formula  case  theory  formation energy in the +1 charge state with the Fermi level at the valence band maximum [eV]  formation energy in the -2 charge state with the Fermi level at the valence band maximum [eV]  formation energy in the -3 charge state with the Fermi level at the valence band maximum [eV]
Rh2O3(II)-type Al2O3  V_Al defect, under the most favorable growth conditions for the defect  r2SCAN with HSE06 band edges  4.42  9.26  12.55